Simulation summary

Ag8Cr in I4/mmm by r²SCAN → lattice constant a 8.693 Å, lattice parameter c 4.099 Å, volumetric mass density 9.809 g cm⁻³, average nearest-neighbor distance 2.886 Å
Hf2SSe3 in Pm by r2SCAN+D3(BJ) → lattice constant a 6.151 Å, lattice parameter b 3.720 Å, lattice parameter c 6.441 Å, volumetric mass density 7.053 g cm⁻³, average nearest-neighbor distance 2.603 Å, β angle of the conventional unit cell 90.12 degrees
half-Heusler CuMgSb by r²SCAN → lattice constant a 6.185 Å, volumetric mass density 5.884 g cm⁻³, average nearest-neighbor distance 2.678 Å, mean Cu–neighbor distance (8 nearest neighbors) 2.678 Å [experimental value: a = 6.164 Å (cubic)]
MgAl2S4 in P-42m by HSE06 → lattice constant a 5.174 Å, lattice parameter c 5.723 Å, volumetric mass density 2.239 g cm⁻³, average nearest-neighbor distance 2.295 Å